Simulation summary

Compound  Symmetry  Case  Method  Remark  Average outward displacement of the defect's nearest neighbors [Å]  Largest displacement of a host atom [Å]
Pt2Si3  P63/mmc  neutral Pt vacancy, 40-atom cell  GGA-PBE  -  -0.123  0.712
rhombohedral Al2B3N5  R3m  neutral B vacancy (site 3 of 3), cell size N_atoms = 40  GGA-PBEsol  -  0.212  0.244
hexagonal Ge3Si3N8  P-6  neutral Ge on the Si site, cell size N_atoms = 28  GGA-PBEsol  -  0.077  0.087
trigonal CdHgZnS3  P3m1  neutral Cd vacancy (site 2 of 2), cell size N_atoms = 36  GGA-PBE  -  -0.105  0.153
TaNb3C4  P-6m2  neutral Nb vacancy (site 1 of 2), 32-atom cell  GGA-PBEsol  -  0.047  0.099
A15 Mo3Al  -  neutral Al on the Mo site, cell size N_atoms = 32  GGA-PBE  -  0.001  0.038
orthorhombic CuSn3O4  Pmm2  neutral Cu vacancy, cell size N_atoms = 32  PBE+D3(BJ)  -  0.143  0.170
trigonal In3NPAs  P3m1  neutral P vacancy, cell size N_atoms = 24  r²SCAN  -  -0.191  0.630
cubic Laves phase ScCo2  -  neutral Sc vacancy, cell size N_atoms = 24  GGA-PBE  -  -0.045  0.362
trigonal TaNbC  P3m1  neutral Ta vacancy, cell size N_atoms = 27  GGA-PBE  -  0.084  0.084
trigonal TaMo7N8  P3m1  neutral Mo vacancy (site 3 of 3), cell size N_atoms = 32  GGA-PBE  -  0.008  0.149
monoclinic Mn2SeTe  Cm  neutral Te vacancy, cell size N_atoms = 32  GGA-PBE  doubtful: the cell, or its vacuum, may be too small for this result  -0.077  1.308